First-principles data

amorphous InGaZnO4, Ga atom (bonded to 4 O; 2.62 Å from the defect) at interstitial H (charge -1; as a hydroxyl; nearest metals Zn at 2.4 Å, Ga at 2.6 Å, In at 2.6 Å, In at 2.9 Å and Zn at 3.2 Å) by r2SCAN (remark: not checked against measurements; a learned potential made the glass; it may ionize in a larger cell; metals trap two of the electrons, and in HSE06 such forms are almost never as stable as charge +1; includes a lasting rearrangement of the glass; without the cell's charged background, about 0.2 eV higher per unit of positive charge; with the core hole its sign may differ) → initial-state Ga 1s binding-energy shift (relative to its element's mean in the defect-free film) -0.44 eV, initial-state Ga 1s binding-energy shift (relative to the same atom without the defect) -0.50 eV